Calculated properties

Calculations on Pb3Zr2O7 [I4/mmm] with PBEsol yield a mean electron mass of 0.40 m_e.

Calculations on ordered Pd2Ge0.5Sn0.5 [P-6m2, no. 187] with r²SCAN yield an energy of formation of -0.42 eV/atom.

With PBE, we obtain for Hf2ZrC3 [Fmmm, no. 69] a volume of 12.7 Å³/atom.

Calculations on SrTaTe3 [P63/mmc, no. 194] with PBE yield an energy of formation of -0.69 eV/atom.

Calculations on MgGa2As2 [Cmmm, no. 65] with r²SCAN yield a lattice constant a of 3.779 Å, a lattice constant b of 19.56 Å, a lattice constant c of 2.774 Å, a density of 5.079 g/cm³ and a mean distance to the nearest neighbour of 2.596 Å.

Calculations on ScAl4BN6 [P3m1] with PBEsol yield a volume of 10.3 Å³/atom.

Calculations on WPbS2Se2 [P3m1, no. 156] with PBE yield a density of states within about 0.2 eV of the Fermi level of 0.587 states/eV per atom.

With PBE0@PBE, we obtain for CdHgS2 [R3m] (on the lattice of MgHgS2) a calculated band gap of 1.79 eV.